Computed values

Na4Se5Si2 (space group P-1, triclinic) by r²SCAN -> shortest Si–Se bond length 2.24 Å, shortest Na–Se bond length 2.93 Å